First-principles data

When the aqueous [Fe(NH2OH)2(H2O)4]³⁺ ion (octahedral, sextet, ligand bound by 2 O on N, protonated at amine N ×2; ligand, in any protonation state: hydroxylamine) is calculated with ωB97M-V/SMD//B3LYP-D4 with no outer waters, the Fe IAO atomic charge is 1.91 e, the mean IAO partial charge per coordinated NH2OH is 0.28 e, the average intrinsic atomic orbital (IAO) charge per coordinated water molecule is 0.13 e, the net atomic charge of the most positive H from IAO population analysis is 0.451 e and the spin population ρ_s(Fe) is 4.31.